compound & symmetry & case & theory & remark & result \\
\hline
RuCp2 adsorbed on GaAs(100)-(2×2), ending in As dimers with one H each & - & coverage 0.78 per nm², intact & rev-vdW-DF2//r2SCAN+rVV10 & not checked against measurements & Ead (negative values indicate attraction to the surface) -0.57 eV \\
P63mc 4H-SiC with 1.56% substitution of Si by O (7.6×10²⁰ cm⁻³) & - & neutral dopants in a periodic supercell, hexagonal site with 4 C neighbours, lattice fixed at the undoped host's r2SCAN values, site symmetry m, without spin-orbit coupling & HSE06 on r2SCAN geometries & not checked against measurements; another form is close in energy, and other methods may prefer it & ΔE_VBM (doped − undoped, lowest sublevel, minority spin) 0.006 eV; minority-spin spectral weight of the lowest level of the split valence band edge 43 %; doping-induced shift of the second-lowest level of the split valence band edge (minority spin) 0.094 eV; spectral weight of the next-to-lowest minority-spin level formed by the splitting of the top of the valence band 41 % \\
geminal-silanol-terminated α-quartz SiO2(0001) (9.7 OH nm⁻²) & - & etch step (*O)SiF3 + HCl(g) + H2O(g) → *OH + H2O(g) + SiClF3(g) (HCl breaking the last Si-O back bond, with H2O as the proton's relay; once the site has reacted with 1 HF), cell area 1.44 nm² & HSE06-D3(BJ)//r2SCAN+rVV10 & not checked against measurements; a proton is already shared or passed in the adsorbed state & pre-reaction coadsorption energy of the two molecules (negative values indicate binding) -1.09 eV \\
pre-reaction complex for the gas-phase abstraction reaction Al(CH3)3 + CF3 → Al(CH2)(CH3)2 + CHF3 & - & spin-1/2 state & ωB97M-V//ωB97X-D3(BJ) & not checked against measurements & enthalpy relative to the separated reactants at 298 K -14.0 kJ/mol \\
the reactant complex of the gas-phase reaction Ru(C2H5)Cp(CO)2 + Si(OH)(OSiH3)3 → Ru(OSi(OSiH3)3)Cp(CO)2 + C2H6 & - & singlet; second reactant: a molecular model of a lone silanol; surface modeled: silica & ωB97M-V//ωB97X-D3(BJ) & not checked against measurements & enthalpy relative to the separated reactants at 298 K -28.7 kJ/mol \\
bare Al(111) & - & ordered monolayer of the sulfonic acid C6H6O3S (R-SO3H → RSO3* + ½ H2, R = phenyl), 3.63 molecules per nm², 1 per cell & BEEF-vdW on rev-vdW-DF2 geometries & this kind of calculation missed its lab check; such changes were mostly too negative; a thicker slab binds a little more weakly & work-function modification Δϕ due to the coating -1.41 eV \\
clean MgO(100) surface & - & etch step *MgCl + HCl(g) → *MgCl-Cl + H (on 1 O) (HCl splitting its H-Cl bond; once the site has reacted with 1 HCl), cell area 1.41 nm² & RPBE//r2SCAN+rVV10 & not checked against measurements & E_ads of the reactant (negative if bound) -0.31 eV \\
O_i near the o-HfO2(100)/a-SiO2 interface & - & 5.6 Å into the orthorhombic HfO2 from interface 2, bonded to 3 Hf + 1 O at charge 0, bonded to 3 Hf at charge -2 & TASK & one site in one model; the same calculation in HSE06 missed its lab check & trap level Et(0/-2) referenced to EV of orthorhombic HfO2 1.61 eV \\
ZnEt2 adsorbed on GaN(10-10), with one F on each top Ga and one H on each top N & - & undissociated, 1.01 molecules/nm² & r2SCAN+rVV10 & not checked against measurements & Ead (negative values indicate attraction to the surface) -0.90 eV \\
nitrogen on the oxygen site near the SiO2/Si3N4 interface & - & 0.3 Å into the amorphous Si3N4 from interface 2, at a site bonded to 2 Si, Fermi level at the VBM of amorphous Si3N4, against N2 molecules and O2 molecules & HSE06 hybrid DFT & one site in one model; not checked against measurements & formation energy, charge state +1 4.53 eV; formation energy, charge state 0 5.01 eV; formation energy, charge state -1 6.48 eV \\
amorphous indium-gallium oxide (1:2 In:Ga) & - & Ga atom (bonded to 5 O; 3.71 Å from the defect) at an O vacancy (charge +2; the missing O was bonded to 2 In and 2 Ga; nearest metals In at 2.0 Å, Ga at 2.3 Å, Ga at 2.4 Å, In at 2.5 Å and In at 3.5 Å) & LAK on r2SCAN geometries & such values missed their lab check; a learned potential made the glass & ⁷¹Ga quadrupole coupling C_Q (eQV_zz/h) -11.8 MHz \\
bulk solid phase of InF3 & R-3c & etch reaction InF3(s) + 2 Hacnac(g) → InF(acnac)2(g) + 2 HF(g) (acnac = 4-iminopent-2-en-2-olate) & ωB97M-V//r2SCAN+rVV10 & only r2SCAN+rVV10 has a lab check's verdict & ΔE_rxn per atom removed (overall reaction) 2.16 eV \\
InGaZnO4 & P2/m & F on O's site next to Li on Zn's site, with its cations ordered, on the O site with 3 In + 1 Zn neighbours at a mean 2.12 Å, net spin 1 μB at charge +1 and 0 μB at charge 0, in a metastable form at charge +1 & HSE06 hybrid DFT & from an extrapolated curve; such barriers missed their lab check, and real ones can be far lower & Marcus barrier for electron capture in charge state +1 0.77 eV; Eb,p (classical, CC diagram, q = 0 before capture) 0.15 eV; activation barrier for capture of a hole at charge 0, Marcus model 0.17 eV \\
Ta2C & P-3m1 & vacancy-assisted calcium migration, replacing tantalum, with a tantalum-site vacancy as its partner & PBEsol on r2SCAN geometries & not checked against measurements; activation energies built on it missed their lab check & Em in the (001) plane 4.30 eV; upper bound on the migration barrier for three-dimensional diffusion 6.67 eV; energy of the highest solute–vacancy exchange transition state above the lowest-energy solute–vacancy pair 2.95 eV \\
non-crystalline Sc2O3 & - & one Ar atom, site of lowest insertion energy in one supercell, nearest atom of the unperturbed glass 2.34 Å from its center, tightest contact Ar–Sc 2.56 Å & rev-vdW-DF2 on r2SCAN+rVV10 geometries & not checked against measurements; a learned potential made the glass & solution energy E_sol (gas-phase reference, negative = bound) 1.64 eV \\
amorphous gallium-zinc oxide (5:1 Ga:Zn) & - & O atom (neighbours Ga at 1.86 Å (which has 5 O), Ga at 1.86 Å (3 O), Zn at 1.99 Å (5 O); 3.25 Å from the defect) at an O vacancy (charge +1; the missing O was bonded to 3 Ga; nearest metals Ga at 1.9 Å, Ga at 2.1 Å, Ga at 2.9 Å, Ga at 3.0 Å and Zn at 3.5 Å) & LAK on r2SCAN geometries & a learned potential made the glass; this form is never the stable one in HSE06 & s-orbital spin population in the atom's PAW sphere 0.004 electrons; α minus β p-electron population in the atom's PAW sphere 0.041 electrons \\
hydroxylated α-Al2O3(0001), with 15.3 bridging OH per nm² & - & band of the O-H stretch of OH bonded to two Al (3 modes per cell) at the reacting site after the step O-H* + HfI4 → O-HfI3* + HI, 1.4 nm² cell & GGA-PBEsol & not checked against measurements; the product may have lower forms & out-of-plane IR intensity per cell 98 km/mol \\
Ta(110) with a terrace Cl density of 0.8 per nm² & - & etch step *TaO + *Cl → TaOCl(g) (the Ta is an adatom, and takes Cl from the terrace), 1.23 nm² supercell & rev-vdW-DF2//r2SCAN+rVV10 & not checked against measurements; its electronic state is in doubt; the open-shell product is less sure & overall reaction energy to the desorbed products 5.86 eV; desorption energy of the volatile product 5.84 eV \\
a shorted capacitor of tetragonal (P4mm) PbZr0.5Ti0.5O3 (001) between Ni(001) electrodes & - & 17 cation planes thick, ending in PbO, ordered alloy, fcc Ni strained to fit the film, single domain & r2SCAN+rVV10 & the same calculation in HSE06 missed its lab check; an interface reacted & Φn (P pointing away from the interface) 1.16 eV; n-type Schottky barrier with polarisation pointing towards the interface 1.09 eV; hole SBH at the interface on the tail side of the polarization vector 1.64 eV; p-type Schottky barrier with polarisation pointing towards the interface 1.71 eV \\
Mo3Si & Pm-3n & vacancy-assisted silver migration, replacing molybdenum, with a molybdenum-site vacancy as its partner & r2SCAN meta-GGA & - & Bader atomic charge of silver in the transition-state configuration -0.40 e; magnetic moment of Ag at the transition state 0 μ_B; relaxation volume ΔV_rel at the transition state 0.5 Å3; closest Ag-Si contact in the saddle-point configuration 2.55 angstrom; closest Ag-Mo contact in the saddle-point configuration 2.61 angstrom \\
c-[C(CH2CH3)CH2CH2CHCH] adsorbed on Ni2Al3(10-11) with Al termination & - & - & rev-vdW-DF2 & - & net adsorbate charge (Bader partitioning of the electron density) -1.99 e; adsorption-induced work function shift Δφ for a surface area of 1.21 nm² per adsorbate 0.07 eV; ω_max of the adsorbate (harmonic) 3003 1/cm \\
elementary step SiH3CH3* → SiH2CH3* + H* on the Si termination of tetragonal WSi2(112) at 16.9 nm⁻² F precoverage & - & supercell area of 1.24 nm² & RPBE//rev-vdW-DF2 & the layer has a lower arrangement that the search missed; the surface itself rearranges; counts from the reactant's rearranged layer; the top may be too high, as its layer is in a higher form than the reactant's; may include a further rebuilding of the surface & transition-state energy relative to the gas-phase reactant 2.57 eV \\
Zr at the Σ5 (210)[001] symmetric tilt grain boundary in fcc Rh & - & substituting on the most open Rh site, one solute atom per 0.81 nm² & r2SCAN meta-GGA & this method missed its lab check & E_seg vs. substitutional solute in bulk Rh (E_seg < 0: segregation favored) -0.62 eV \\
a-Al2O3 on a-In3GaZn2O8 & - & Al atom (bonded to 4 O at 1.73 to 1.85 Å; 2.1 Å from the defect's centre; 5.1 Å into the amorphous Al2O3 from the interface) at an O vacancy (charge +2; 5.2 Å into the amorphous Al2O3 from the interface) in a stack & PBEsol ΔSCF on HSE06 geometries & atoms' shifts narrowly missed their lab check; one small model of the interface; includes a wider rearrangement of the stack; the frozen core made Al's shifts 12% off in test molecules & screening contribution to the Al 2p binding-energy shift with respect to the average inside the a-Al2O3 without the defect 0.10 eV \\